Calculated properties

| Formula | Space group | System | Method | Calculated band gap Eg [eV] |
|---|---|---|---|---|
| Hf1 Mo1 S3 Te1 | P3m1 | under 4 GPa pressure | optB88-vdW | 0.00 |
| Ag1 F2 Rb1 | R-3m | - | HSE06 | 4.21 |